Simulation summary

formula	symmetry	system	theory	result
rhombohedral PtMnO₃	R3c, no. 161	-	r2SCAN	maximum atom-resolved spin moment 4.158 μ_B
Mn2SSe	C2/m	+0.8% uniaxial strain along [001]	PBEsol	maximum atom-resolved spin moment 4.050 μ_B; E(ε) − E(0) 0.311 meV/atom; uniaxial tensile stress (negative in compression) 0.801 GPa
trigonal MnLi₂O₂	P3̄m1, no. 164	-	LDA	maximum atom-resolved spin moment 4.279 μ_B
tetragonal IrCrLiO₄	P4₃22, no. 95	-	r2SCAN	maximum atom-resolved spin moment 2.280 μ_B
tetragonal FeRb₂P₂O₇	P4̄2₁m, no. 113	-	r2SCAN	maximum atom-resolved spin moment 3.630 μ_B
monoclinic CoSi₃P₃	P2₁, no. 4	-	PBE	maximum atom-resolved spin moment 0.000 μ_B
trigonal BaP₂V₂O₈	P3̄, no. 147	-	PBE+U	maximum atom-resolved spin moment 2.710 μ_B
orthorhombic MnCu₂O₄	Imma, no. 74	-	r2SCAN	maximum atom-resolved spin moment 3.710 μ_B
orthorhombic Ir₂FeSr₃O₉	Cmcm, no. 63	-	r2SCAN	maximum atom-resolved spin moment 4.000 μ_B
Na2Re2NiO7	Cmcm	-	r2SCAN	maximum atom-resolved spin moment 1.590 μ_B
KMn2Se2O10	C2/m	-	r2SCAN	maximum atom-resolved spin moment 3.630 μ_B
tetragonal Ga₄Eu	I4/mmm, no. 139	+4.5% biaxial strain parallel to (001)	PBE	maximum atom-resolved spin moment 6.567 μ_B; E(ε) − E(0) 17.90 meV/atom; average in-plane stress (σ_xx + σ_yy)/2 (tensile > 0) 2.933 GPa
monoclinic MnCdSe₂	C2/m, no. 12	-	LAK	maximum atom-resolved spin moment 4.360 μ_B
trigonal VFeO₂F₄	P3₁, no. 144	-	r2SCAN	maximum atom-resolved spin moment 4.150 μ_B
hexagonal TiY₃O₆	P6̄2m, no. 189	+2% biaxial strain parallel to (0001)	HSE03	maximum atom-resolved spin moment 0.715 μ_B
rhombohedral MnSbO₃	R3m, no. 160	under biaxial strain of -3% in the (0001) plane, other dimensions fixed	RPBE	maximum atom-resolved spin moment 3.652 μ_B